| Crystal | Symmetry | System | Theory | Result |
|---|---|---|---|---|
| K₂PtH₄ | P4₂/mnm | - | MS2 | calculated band-gap energy 3.37 eV |
| CdI2-type cobalt dibromide | - | atomically thin sheet, thickness of 2 layers | HSE12 | max. atomic spin moment m_s 2.686 μB |